First-principles data

| formula | system | functional | remark | result |
|---|---|---|---|---|
| InP | Cd substitutional on In, defect charge of -1 | DFT-HSE06 | - | isotropic on-site force constant of Cd 6.2 eV/Å² |
| 3C-SiC | Cd substitutional on C, charge state +1, 3 unpaired electrons | DFT-PBEsol | its small supercell probably lowers the symmetry; from a small supercell, whose images affect the defect strongly | smallest eigenvalue of the on-site force-constant matrix of Cd 14.8 eV/Å²; on-site force constant of Cd along the intermediate principal axis 15.0 eV/Å²; on-site IFC of Cd (stiffest axis) 15.0 eV/Å² |
| GaN | Cd substitutional on Ga, defect charge of -1 | DFT-PBEsol | - | smallest eigenvalue of the on-site force-constant matrix of Cd 12.5 eV/Å²; on-site force constant of Cd along the intermediate principal axis 12.5 eV/Å²; on-site IFC of Cd (stiffest axis) 12.7 eV/Å² |